Computed values

Bi2Pd8As in C2/m, monoclinic | r²SCAN | electrons per atom (filled shells, Pd 4d) 9.3 | band centre from the Fermi level (filled shells, Pd 4d) -2.75 eV | electrons per atom (filled shells, Bi 6s) 1.7 | band centre from the Fermi level (filled shells, Bi 6s) -11.21 eV | electrons per atom (filled shells, Bi 6p) 3.1 | band centre from the Fermi level (filled shells, Bi 6p) -3.96 eV
Rh2MoB4 in Immm, orthorhombic | r²SCAN | resistivity times mean free path along worst axis 23.2 ×10⁻¹⁶ Ω m²
Y3AsTe2 in P-3m1, trigonal | r2SCAN+rVV10 | states at the Fermi level 0.43 per eV per atom
Rh3InSnS2 in R-3m | r²SCAN | bulk over shear modulus 1.83 | longitudinal sound speed 5.02 km/s | transverse sound speed 2.82 km/s | mean sound speed 3.14 km/s | Debye temperature 358 K | minimum lattice thermal conductivity 0.87 W/(m K)
NiCo2 in C2/m, monoclinic | r²SCAN | resistivity times mean free path along worst axis 9.38 ×10⁻¹⁶ Ω m² | spin polarisation of current 66 %
CaIrSiO6 in P-31c | r²SCAN | volume 11.7 Å³ per atom
C18H22N4O6 in P-1, triclinic | r2SCAN+rVV10 | shear modulus 6.2 GPa | Young's modulus 16.3 GPa | Poisson ratio 0.32 | density 1.51 g/cm³ | hydrostatic bulk modulus 13.6 GPa | universal anisotropy index 7.5
Ba6Ag5Sn in Immm | r²SCAN | energy of formation -0.33 eV per atom